Calculated properties

rev-vdW-DF2 predicts that IrRh in I41/amd has an electronic DOS in a window of about ±0.2 eV centered on the Fermi energy of 1.073 states/eV per atom and an avg. Fermi velocity vF of 5.108 10⁵ m/s.

DFT (PBEsol) predicts that PbHgSn2Se4 in Pmmm has an electronic DOS in a window of about ±0.2 eV centered on the Fermi energy of 0.164 states/eV per atom, an arithmetic mean of the Voigt and Reuss shear moduli of 21.76 GPa, a VRH Young's modulus of 58.01 GPa, a νH of 0.333, a polycrystalline longitudinal sound velocity of 3.360 km/s and a speed of sound (shear waves, polycrystal) of 1.680 km/s.

DFT-LDA gives TaMo4 in R-3m, #166 an electronic DOS in a window of about ±0.2 eV centered on the Fermi energy of 0.481 states/eV per atom.

r2SCAN meta-GGA gives CoPt2NiSi2 in R3m (+0.75% biaxial strain in the (0001) plane) an electronic DOS in a window of about ±0.2 eV centered on the Fermi energy of 0.327 states/eV per atom, a strain energy per atom of 1.276 meV atom⁻¹ and an average in-plane stress (tensile positive) of 1.936 GPa.

DFT (PBEsol) gives C49 HfSi2 in Cmcm an electronic DOS in a window of about ±0.2 eV centered on the Fermi energy of 0.233 states/eV per atom.

OFR2 gives Hf2N in Pnnm, #58 an electronic DOS in a window of about ±0.2 eV centered on the Fermi energy of 0.416 states/eV per atom.

SG4 gives W3TaN4 in Pm, #6 an electronic DOS in a window of about ±0.2 eV centered on the Fermi energy of 0.564 states/eV per atom.

mBEEF gives TiCo2Pt in P4/mmm, #123 (biaxial ε∥ = -1.5%, (001) plane) (remark: doubtful) an electronic DOS in a window of about ±0.2 eV centered on the Fermi energy of 0.367 states/eV per atom, an avg. Fermi velocity vF of 3.905 10⁵ m/s, a spin polarization ratio near the Fermi energy of -84.07 %, a largest atomic spin magnetic moment of 1.426 Bohr magnetons, a strain energy per atom of 7.365 meV atom⁻¹ and an average in-plane stress (tensile positive) of -6.035 GPa.